First-principles data

We ran Boltzmann equation in r²SCAN, with Se's mass set to 32.1 on Ag3Ga3Se8Si (space group No. 81) (temperature: 300, mass of: Se, mass: 32.1) and found that its wave-like tunneling fraction of the lattice thermal conductivity at 300 K from the Boltzmann transport equation in r2SCAN with the mass of one element altered is 14.83 %, its relative weight of four-phonon processes in the scattering of heat-conducting phonons at 300 K after changing the mass of one atomic species (r2SCAN Boltzmann transport) is 32.0 %, its mean free path Λ_50 at which the normalized cumulative κ_lat reaches 0.5 (r²SCAN BTE, one element's mass modified, T = 300 K) is 26.1 nm, its BTE-calculated LTC along the a axis at 300 K using r2SCAN with one element assigned a different mass is 0.88 W/(m·K), its b-axis lattice thermal conductivity at 300 K (BTE, r2SCAN) with the atomic mass of one element changed is 0.88 W/(m·K) and its c-axis lattice thermal conductivity at 300 K from the Boltzmann transport equation in r2SCAN with the atomic mass of one element altered is 0.72 W/(m·K).